Simulation summary

optB88-vdW predicts that CLYC (cesium lithium yttrium chloride) has a formation energy of -2.48 eV per atom. r2SCAN gives Lu<sub>2</sub>ZrO<sub>5</sub> (C2/c) (remark: doubtful) a hole mass (harmonic mean over directions) of 2.258 m_e. GW (G0W0@PBE) predicts that LaYCN<sub>2</sub>O<sub>2</sub> (P3m1) (at 10 GPa) has a computed band gap of 5.07 eV. PBEsol predicts that Ca<sub>4</sub>ZnAl (P4/mmm) has a resistivity times mean free path, ρλ (along c) of 14.71 10⁻¹⁶ Ω m². r2SCAN gives Fe<sub>2</sub>CoSn<sub>3</sub> (Cmmm) a net magnetic moment of 1.11 μB per atom. GAM gives KBaV<sub>2</sub>O<sub>6</sub> (Fm-3m) (on the lattice of KBaTa2O6) a net magnetic moment of 0.10 μB per atom. SevenNet-l3i5 (machine-learned potential) predicts that SrAu2Al3 (P6/mmm) has a shear modulus (Hill average) of 18.94 GPa, a Young's modulus (Hill average) of 52.17 GPa, an elastic constant C11 of 83.25 GPa, an elastic constant C12 of 52.25 GPa, an elastic constant C13 of 65.16 GPa and an elastic constant C33 of 135.3 GPa. PBEsol predicts that Al4PAsSb2 (Amm2) has a computed band gap of 0.58 eV. PET-OMAD-S (machine-learned potential) gives SrCP<sub>2</sub> (R-3m) a formation energy of -0.01 eV per atom. AM05 gives Li<sub>4</sub>HF<sub>3</sub> (Pm-3m) a volume of 8.2 Å³ per atom. PBEsol predicts that Ac2SH4 (R-3m) has a mean electron effective mass of 0.58 electron masses. LDA predicts that ZrTeHBr (R3m) (remark: without LO-TO splitting) has a highest zone-center phonon frequency of 1133 cm⁻¹.